DFT results

At the ωB97X-D3(BJ) level, the product complex of the gas-phase reaction HfCpCl3 + Si(NH2)4 → Hf(NH2)CpCl2 + SiCl(NH2)3 (singlet; second reactant: a molecular model of an amino group; surface modeled: silicon nitride) shows a length of the Hf–Cl bond that is cleaved in the reaction of 4.39 Å, a Mayer bond order of the reaction's scissile Hf–Cl bond of 0.00, a length of the Si–N bond that is cleaved in the reaction of 1.87 Å, a Mayer bond order of the reaction's scissile Si–N bond of 0.91, a d(Hf–N) for the bond formed by the reaction of 2.32 Å and a Mayer bond order (MBO) of the Hf–N bond created during the reaction of 0.52. According to HSE06-D3(BJ)//r2SCAN+rVV10 with a ωB97M-V cluster correction, the reaction H2Se(g) → SeH* + H* (dissociative adsorption) at the two atoms of one dimer (bare Si and bare Si) on otherwise Cl-covered Si(001)-2×1 (2.36 nm² cell) (remark: r2SCAN+rVV10 missed its lab check on barriers) has an activation barrier from the adsorbed state of 0.33 eV, an apparent activation energy (TS relative to the separated reactants) of -0.94 eV and a reverse barrier of 2.04 eV. According to HSE06 + Boltzmann transport with a constant mean free path, hexagonal SrCu [#194] (structure optimized with r2SCAN) (remark: the same calculation in r2SCAN missed its lab check; without dispersion, so weakly bound layers or chains may lie too far apart) has an apparent charge-carrier density from the modulus of the mean Hall constant at 295 K of 3.47 ×10²² cm⁻³ and a μH/λ at 295 K (mean free path λ in nm) of 0.910 cm² V⁻¹ s⁻¹. According to r2SCAN-D4//ωB97X-D3(BJ), the gas-phase dissociative ionization e⁻ + AlCl(NMe2)2 → Al(NMe2)2⁺ + Cl + 2 e⁻ (remark: not checked against measurements) has a 0 K thermochemical limit for the reaction of 11.56 eV. According to r2SCAN-D4//ωB97X-D3(BJ), the gas-phase abstraction Ru(PhEt)(chd) + CH3 → Ru(cyclo[C(CH2CH2)CHCHCHCHCH])(chd) + CH4 (PhEt: ethylbenzene, chd: 1,3-cyclohexadiene) (remark: the same calculation in ωB97M-V missed its lab check on transition metals' reaction enthalpies) has an enthalpy of reaction at 298 K of -17.5 kJ mol⁻¹. At the HSE06 (partly with r2SCAN force constants) + T-matrix and Boltzmann transport level, a nitrogen-for-arsenic substitution in ZB InAs (neutral defects at 1e20 cm⁻³) (remark: the same calculation in r2SCAN missed its lab check) shows an average inverse relaxation time for phonon-defect scattering at 0.5 THz (force-constant change ΔK only) of 0.011 ns⁻¹, an average inverse relaxation time for phonon-defect scattering at 1 THz (force-constant change ΔK only) of 0.61 ns⁻¹, an average inverse relaxation time for phonon-defect scattering at 1.5 THz (force-constant change ΔK only) of 12 ns⁻¹ and an average inverse relaxation time for phonon-defect scattering at 2 THz (force-constant change ΔK only) of 68 ns⁻¹. At the r2SCAN meta-GGA level, Rh migration by the vacancy mechanism in NiAl [Pm-3m] (on Al's site, paired with a vacancy of Al) shows a q_Bader(Rh) at the transition state of -0.85 e, a m_Rh at the TS of 0.0 μB, a V_rel (saddle point) of 0.7 Å3, a shortest Rh–Ni separation in the transition-state geometry of 2.53 Å and a shortest Rh–Al separation in the transition-state geometry of 2.64 Å. According to r2SCAN-D4//ωB97X-D3(BJ), the gas-phase dissociation WF6 → WF5 + F (remark: not checked against measurements) has a BDE(0 K) of 5.41 eV. At the PBEsol + harmonic transition-state theory on rescaled r2SCAN geometries and vibrations level, Clᵢ migration in cubic ScAl [#221] (remark: not checked against measurements; most of the impurity would be trapped at vacancies, so a measured diffusivity would be lower) shows a common logarithm of the diffusion constant in m² s⁻¹ at 100 °C of -24.2, a common logarithm of the diffusion constant in m² s⁻¹ at 400 °C of -16.2, a common logarithm of the diffusion constant in m² s⁻¹ at 800 °C of -12.5, a diffusion activation energy Q (from the slope of the Arrhenius plot at 400 °C) of 1.34 eV and a common logarithm of the diffusion frequency factor D₀ in m²/s at 400 °C of -6.2. At the r2SCAN+rVV10 level, the reaction MoO2Cl* + H2 → MoHOCl(OH)* on amorphous HfO₂ with 6.7 OH per nm² plus the O-MoO₂Cl* groups left by O-H* + MoO₂Cl₂ → O-MoO₂Cl* + HCl (A = 1.19 nm² per cell) (remark: not checked against measurements; a lower path may exist; one patch of a glass that a learned potential made) shows an Ea from the adsorbed state of 1.39 eV and an apparent barrier (transition state vs. separated reactants) of 1.28 eV. According to ωB97X-D3(BJ), gaseous MoCpH(CO)3⁺ (doublet, cation of: tricarbonyl(cyclopentadienyl)hydridomolybdenum) has a shortest center-to-ligand Mo-C distance of 2.073 Å, a longest Mo(center)–C(ligand) distance of 2.327 Å, a center–ligand internuclear distance R(Mo–H) of 1.697 Å, a smallest ∠(C–Mo–C) of 88 deg, a widest angle at molybdenum between two Mo–C bonds of 121 deg and a θ_min(C–Mo–Cp) of 116 deg. According to ωB97M-V/SMD//B3LYP-D4, F⁻-induced Ge-Ge bond breaking in GeF₃-GeH₃ (a germanium cluster model) in water (with 3 extra explicit water molecules and 1 M etchant, via an associative route) (remark: this method missed its lab check; ωB97M-V's barriers for Ge and SiGe are far above those from measured etch rates) has a Gibbs free energy barrier at 25 °C (largest rise from the reactants or any preceding minimum) of 145.2 kJ mol⁻¹, a log10 of the Eyring rate constant per bond (s⁻¹) at 25 °C and 1 M etchant of -12.6 and a per-bond log_10(k_TST/L mol⁻¹ s⁻¹) at 25 °C in the dilute limit of -11.0. At the transition-state theory on r2SCAN+rVV10 level, the reaction N-H* + Zr(NEtMe)4 → N-Zr(NEtMe)3* + HNEtMe (first ligand exchange) on β-Si₃N₄ (0001) surface with NH₂ and NH densities of 6.0 and 6.0 nm⁻², respectively (A = 1.50 nm² per surface cell) (remark: this method missed its lab check on barriers) shows a log10 k_ads→TS (k in s⁻¹) at 100 °C of 3.6, a log10 k_ads→TS (k in s⁻¹) at 200 °C of 5.4, a log10 k_ads→TS (k in s⁻¹) at 300 °C of 6.7 and a log10 k_ads→TS (k in s⁻¹) at 400 °C of 7.5. At the ωB97M-V//r2SCAN+rVV10 level, the reaction O-H* + MoOCl4 → O-MoOCl3* + HCl at a full inhibitor layer of ethanol (bound by EtOH + OH* → C2H5O* + H2O; 3.4 per nm²), less one molecule per cell, on a-SiO₂ (4.1 OH/nm²) (A = 1.45 nm² per cell) (remark: not checked against measurements; one patch of a glass that a learned potential made; the separated products may be too high; the slab has a lower form) shows an overall reaction energy, separated reactants to separated products of -0.11 eV. At the r2SCAN meta-GGA level, a Ga atom (bonded to 4 O; 3.07 Å from the defect) at an O vacancy holding two H (charge 0; as two H on metals; the missing O was bonded to 1 In, 1 Ga and 2 Zn; nearest metals Ga at 1.8 Å, Zn at 2.0 Å, In at 2.2 Å, Zn at 2.3 Å and In at 3.6 Å) in a-InGaZnO₄ cooled at a rate of 270 × 10¹² K/s (remark: not checked against measurements; a learned potential made the glass; with the core hole its sign may differ) shows an initial-state contribution to the Ga 1s binding energy shift from the average over Ga atoms in the defect-free film of 0.11 eV and an initial-state ΔBE(Ga 1s) vs. the same atom without the defect of 0.08 eV. At the DFT (PBEsol) level, tetragonal P42/nmc Hf₀.₅Zr₀.₅O₂ (polar-phase (101) in-plane lattice, ε∥ = -2%, this phase in its lowest-energy epitaxial orientation, single quasirandom Hf₁₆Zr₁₆O₆₄ supercell) (remark: the same calculation in r2SCAN+rVV10 missed its lab check) shows a one third of the trace of the static dielectric tensor at fixed strain of 45.3, an out-of-plane static permittivity at fixed strain, fourfold axis about 45° from the film normal of 46.7, a lowest principal static dielectric constant at constant strain of 18.4, an intermediate principal static dielectric constant at constant strain of 50.8 and a maximum principal value of the clamped static dielectric tensor (constant strain) of 66.7.